compound	symmetry	system	method	result
marinite FeLi2O8S2	-	-	r2SCAN+U	magnetic moment per atom 0.00 μB per atom
CSeV3	Cmcm, no. 63	-	r²SCAN	V/N 12.6 Å^3/atom
Al2Se4Te	I4/m, no. 87	-	HSE06	theoretical minimum direct band gap 2.58 eV
CaPbTe2	R-3m	-	r2SCAN+rVV10	magnetic moment per atom 0.00 μB per atom
gallium ruthenium oxide (GaRuO4)	P2_1/c, no. 14	(11-1) facet	r²SCAN	valence band maximum below the vacuum level 7.01 eV
In15Se16Te8Y	Cm, no. 8	-	HSEsol	ΔHf -0.62 eV atom⁻¹
ScFe3Co8Ga4 intermetallic	R-3m, no. 166	-	r²SCAN	mass density 8.46 g/cm^3; E_hull (compound itself excluded from the hull) 35 meV atom⁻¹; energy of cohesion 4.45 eV atom⁻¹; density of states at the Fermi level 0.42 per eV per atom
Ta6Zn7 intermetallic	R-3m, no. 166	(20-25) facet	r²SCAN	work function Φ 4.26 eV
indium gallium telluride (InGaTe)	P2_1/m, no. 11	(001) facet	r²SCAN	surface energy per unit area 0.21 J/m²
Na15Ba12PdAs16	Cm	-	r2SCAN+rVV10	incompressibility 35 GPa
calcium tin telluride (CaSn4Te5)	I4/mmm, no. 139	-	HSE06	theoretical band gap 0.59 eV
zirconium cobalt boride (ZrCo2B2)	I4/mmm, no. 139	-	r²SCAN	ΔHf -0.61 eV atom⁻¹
bismuth iron tantalum oxide (Bi12FeTa3O28)	P1, no. 1	-	r²SCAN	incompressibility 102 GPa
ordered Cd0.2Zn0.8S(11-20)	P3m1, no. 156	-	r²SCAN	surface energy per unit area 0.42 J/m²
PbPo	Fm-3m	(100) surface, against: InP	HSE06, as a correction to r2SCAN+rVV10	E_vac − E_VBM (HSE06) 4.83 eV; EA (HSE06) 4.16 eV
tungsten germanide (WGe2)	Pnma, no. 62	-	r²SCAN	modulus of rigidity (G) 130 GPa; Young's modulus 316 GPa